At the transition-state theory on HSE06-D3(BJ)//r2SCAN+rVV10 level, the reaction SiHCl3(g) → SiCl3* + H* (dissociative adsorption; SiCl3 goes to the Sn atom and H to the Ge atom) at the two atoms of one dimer (bare Ge and bare Sn) on 2×1-reconstructed clean Ge(001) (surface cell area 2.56 nm²) (remark: r2SCAN+rVV10 missed its lab check on barriers) shows a log rate (base 10, s⁻¹ per free site) with the gas at 1 Torr as the initial state, at 300 °C of -1.8, a log rate (base 10, s⁻¹ per free site) with the gas at 1 Torr as the initial state, at 400 °C of -1.3, a log rate (base 10, s⁻¹ per free site) with the gas at 1 Torr as the initial state, at 500 °C of -1.0, a log10[k(300 °C)/s⁻¹], starting from the adsorbed state of 4.3, a log10[k(400 °C)/s⁻¹], starting from the adsorbed state of 5.4 and a log10[k(500 °C)/s⁻¹], starting from the adsorbed state of 6.2.
At the ωB97M-V//ωB97X-D3(BJ) level, gaseous Y(NH2)(NEtMe)2 (name: amidobis(ethylmethylamido)yttrium) (remark: not checked against measurements) shows a vertical IP of 7.38 eV, an IP_ad (cation rearranges during geometry optimization) of 6.74 eV, an adiabatic electron affinity (EA_a) of 0.23 eV and a vertical electron detachment energy of the anion of 0.50 eV.